Computed values

Within r²SCAN+rVV10, one Au atom on unsupported monolayer 1H-MoS2 with a 21.8° tilt boundary of pentagon-heptagon pairs, S-S bonded (at the site where it adsorbs) (remark: this method missed its lab check) is found to have a normal distance to the central plane of the 2D layer of 3.61 angstrom.
Within r²SCAN+rVV10, an isolated Ag atom on unsupported graphene with a divacancy whose rim has 4 C sites occupied by O (at the highest point of the minimum-energy path through the sheet) is found to have a normal distance to the central plane of the 2D layer of 1.50 angstrom, a Bader partial charge of silver of 0.71 e, an atomic moment of silver by Hirshfeld analysis of 0.09 μ_B, a N↑ − N↓ of 1 μ_B, a r_min(Ag–O) of 2.19 angstrom and a structural deformation energy of the sheet of 2.32 eV.
Within r²SCAN+rVV10, one Hf atom on free-standing graphene with a divacancy whose 4 rim atoms are each terminated by one H (at the site where it adsorbs) (remark: this method missed its lab check) is found to have a normal distance to the central plane of the 2D layer of 0.99 angstrom.
Within rev-vdW-DF2, one Ta atom on free-standing monolayer 1H-NbS2 with two S vacancies, one in each face and as close as they can be (at the transition state for passing through) is found to have a normal distance to the central plane of the 2D layer of 1.20 angstrom, a Bader partial charge of tantalum of 0.70 e, an atomic moment of tantalum by Hirshfeld analysis of 0.00 μ_B, a N↑ − N↓ of 0 μ_B, a r_min(Ta–S) of 2.37 angstrom and a r_min(Ta–Nb) of 2.70 angstrom.
Within r²SCAN+rVV10, a lone rhenium (Re) atom on free-standing monolayer hexagonal BN with a single B vacancy whose 3 surrounding atoms are O-substituted (at the site where it adsorbs) (remark: this method missed its lab check) is found to have a normal distance to the central plane of the 2D layer of 2.63 angstrom.
single Rh atom on freestanding monolayer 1H-MoSe2 with one Mo and its six coordinating Se atoms removed (at its energetically most favourable site) was studied in r²SCAN+rVV10, where its normal distance to the central plane of the 2D layer equals 0.17 angstrom, its Bader partial charge of rhodium equals -0.41 e, its atomic moment of rhodium by Hirshfeld analysis equals 0.05 μ_B, its N↑ − N↓ equals 1 μ_B, its r_min(Rh–Mo) equals 2.35 angstrom and its r_min(Rh–Se) equals 2.38 angstrom.
Within r²SCAN+rVV10, an isolated Al atom on suspended defect-free single-layer 2H-MoS2, strained 2% biaxially in tension (at the site where it adsorbs) (remark: this method missed its lab check) is found to have a normal distance to the central plane of the 2D layer of 3.25 angstrom.
W adatom on free-standing graphene with a divacancy (at the highest point of the minimum-energy path through the sheet) was studied in r²SCAN+rVV10, where its normal distance to the central plane of the 2D layer equals 0.16 angstrom, its Bader partial charge of tungsten equals 1.71 e, its atomic moment of tungsten by Hirshfeld analysis equals 1.61 μ_B, its N↑ − N↓ equals 2 μ_B, its r_min(W–C) equals 1.93 angstrom and its structural deformation energy of the sheet equals 3.43 eV.
one W atom on free-standing monolayer 1H-WSe2 with two Se vacancies, one in each face and as close as they can be (where it lands) was studied in r²SCAN+rVV10 (remark: this method missed its lab check), where its normal distance to the central plane of the 2D layer equals 1.50 angstrom.
Fe adatom on free-standing monovacancy graphene (one C atom missing) (at the highest point of the minimum-energy path through the sheet) was studied in r²SCAN+rVV10 (remark: an electronic state is unsure), where its normal distance to the central plane of the 2D layer equals 0.19 angstrom, its Bader partial charge of iron equals 0.80 e, its r_min(Fe–C) equals 1.68 angstrom and its structural deformation energy of the sheet equals 1.55 eV.
one chromium atom on free-standing graphene with a six-atom hole (one ring) whose 6 rim atoms each carry one hydrogen atom (at the site where it adsorbs) was studied in r²SCAN+rVV10 (remark: this method missed its lab check), where its normal distance to the central plane of the 2D layer equals 1.87 angstrom.
one Co atom on a suspended graphene membrane with a four-atom pore made by removing one C and the three atoms bonded to it (at the site where it adsorbs) was studied in r²SCAN+rVV10 (remark: this method missed its lab check), where its normal distance to the central plane of the 2D layer equals 0.00 angstrom.
single W adatom on a free-standing pristine 1T-PtS2 monolayer (at the highest point of the minimum-energy path through the sheet) was studied in r²SCAN+rVV10, where its normal distance to the central plane of the 2D layer equals 0.06 angstrom, its Bader partial charge of tungsten equals 1.62 e, its atomic moment of tungsten by Hirshfeld analysis equals 0.00 μ_B, its N↑ − N↓ equals 0 μ_B, its r_min(W–S) equals 2.25 angstrom and its r_min(W–Pt) equals 2.43 angstrom.
Cr adatom on a free-standing 1T-HfSe2 monolayer with a nearest-neighbour Se divacancy across the layer, one vacancy in the top and one in the bottom face (at the site where it adsorbs) was studied in r²SCAN+rVV10 (remark: this method missed its lab check), where its normal distance to the central plane of the 2D layer equals 1.71 angstrom.
single Pb adatom on a free-standing pristine 1T-ZrS2 monolayer (at the site where it adsorbs) was studied in r²SCAN+rVV10 (remark: this method missed its lab check), where its normal distance to the central plane of the 2D layer equals 3.35 angstrom.
Within r²SCAN+rVV10, one Sb atom on a suspended graphene membrane with a four-atom pore made by removing one C and the three atoms bonded to it (at the highest point of the minimum-energy path through the sheet) is found to have a normal distance to the central plane of the 2D layer of 0.00 angstrom, a Bader partial charge of antimony of 1.19 e, a r_min(Sb–C) of 1.97 angstrom and a structural deformation energy of the sheet of 2.46 eV.
Within r²SCAN+rVV10, Zr adatom on free-standing graphene with a divacancy (at the highest point of the minimum-energy path through the sheet) is found to have a normal distance to the central plane of the 2D layer of 0.00 angstrom, a Bader partial charge of zirconium of 2.24 e, an atomic moment of zirconium by Hirshfeld analysis of 0.00 μ_B, a N↑ − N↓ of 0 μ_B, a r_min(Zr–C) of 2.09 angstrom and a structural deformation energy of the sheet of 4.54 eV.
one Bi atom on free-standing monolayer 1H-MoSe2 with a vacancy of one Mo and all its six Se neighbours (where it lands) was studied in r²SCAN+rVV10 (remark: this method missed its lab check), where its normal distance to the central plane of the 2D layer equals 0.00 angstrom.
Within r²SCAN+rVV10, one Zn atom on free-standing monolayer 1T-TiS2 with two S vacancies, one in each face and as close as they can be (at the transition state for passing through) is found to have a normal distance to the central plane of the 2D layer of 0.24 angstrom, a Bader partial charge of zinc of 0.14 e, an atomic moment of zinc by Hirshfeld analysis of 0.01 μ_B, a N↑ − N↓ of 3.95 μ_B, a r_min(Zn–S) of 2.44 angstrom and a r_min(Zn–Ti) of 2.48 angstrom.
Within r²SCAN+rVV10, one Pt atom on free-standing pristine monolayer h-BN (at the transition state for passing through) is found to have a normal distance to the central plane of the 2D layer of 1.59 angstrom, a Bader partial charge of platinum of -0.18 e, an atomic moment of platinum by Hirshfeld analysis of 0.00 μ_B, a N↑ − N↓ of 0 μ_B, a r_min(Pt–B) of 2.00 angstrom and a r_min(Pt–N) of 2.03 angstrom.
an isolated Y atom on suspended single-layer h-BN containing a hexavacancy whose 6 edge atoms are each passivated by one H (at the highest point of the minimum-energy path through the sheet) was studied in r²SCAN+rVV10, where its normal distance to the central plane of the 2D layer equals 0.18 angstrom, its Bader partial charge of yttrium equals 1.11 e, its atomic moment of yttrium by Hirshfeld analysis equals 1.50 μ_B, its N↑ − N↓ equals 3 μ_B, its r_min(Y–H) equals 2.12 angstrom and its r_min(Y–N) equals 2.57 angstrom.
Within r²SCAN+rVV10, a lone nickel (Ni) atom on free-standing monolayer h-BN with an isolated B vacancy, lattice stretched 4% in both in-plane directions (at the highest point of the minimum-energy path through the sheet) is found to have a normal distance to the central plane of the 2D layer of 0.00 angstrom, a Bader partial charge of nickel of 1.15 e, an atomic moment of nickel by Hirshfeld analysis of 1.81 μ_B, a N↑ − N↓ of 3 μ_B, a r_min(Ni–N) of 1.75 angstrom and a structural deformation energy of the sheet of 0.30 eV.
Within r²SCAN+rVV10, one Fe atom adsorbed on free-standing monolayer h-BN perforated by a six-atom (one-ring) hole (at the site where it adsorbs) (remark: this method missed its lab check) is found to have a normal distance to the central plane of the 2D layer of 0.00 angstrom.
one Y atom on free-standing monolayer 1H-TaS2 with two S vacancies, one in each face and as close as they can be (where it lands) was studied in rev-vdW-DF2 (remark: the same calculation in r2SCAN+rVV10 missed its lab check), where its normal distance to the central plane of the 2D layer equals 2.52 angstrom.